Ca3PdIn3Ge2 in P-62m, (10-10) surface, 18.9 Å film by r2SCAN+SOC -> work function 3.23 eV
hexagonal BaMg3 (0001) surface in P63/mmc, 8.1 Å thick film by LDA -> work function 2.78 eV
orthorhombic ZrMoGe (001) surface in Pnma, 8.3 Å thick film by r²SCAN -> work function 4.17 eV
monoclinic Mn2Al3Si2 (010) surface in Cm, 6.0 Å thick film by r²SCAN (remark: doubtful) -> work function 4.34 eV
BaMg2Au in Cmcm, (001) surface, 16.8 Å film by BEEF-vdW -> work function 3.37 eV
cubic RhNi3 (111) surface in Pm-3m, 8.2 Å thick film by HSEsol (remark: doubtful) -> work function 4.40 eV
Pt7Ni2, (11-20) film, parent-cubic {211} orientation, thickness of about 7 Å, with replacement of the outermost platinum by palladium by HSEsol (remark: doubtful) -> work function 4.94 eV
MgZrPd2 in Fm-3m, (110) surface, 11.4 Å film by HSE06 -> work function 3.84 eV
orthorhombic CaYRhGa (010) surface in Amm2, 6.0 Å thick film by HSE06 -> work function 3.43 eV
Ag2Al in C2/c, (001) surface, 11.5 Å film by HSE06 -> work function 4.63 eV
orthorhombic PtSnTe (100) surface in Pca21, 13.0 Å thick film by optB88-vdW -> work function 4.63 eV
tetragonal CeSbTe (001) surface in P4/nmm, 9.0 Å thick film by r²SCAN -> work function 4.99 eV
NiCu3, (001) film, t_film ≈ 13 Å, surface ∥ parent {10-10}_hex, Ag replacing the outermost Cu by PBEsol -> work function 4.66 eV
tetragonal Co3Pt4Ni (100) surface in I4/mmm, 9.4 Å thick film by HSE06 -> work function 4.71 eV
tetragonal Hf2TaNi (110) surface in P4/mmm, 11.0 Å thick film by r²SCAN -> work function 4.18 eV
TaGeSb, (100) film, thickness ≈ 7 Å, indices referred to the ordered cell by HSE06 -> work function 4.43 eV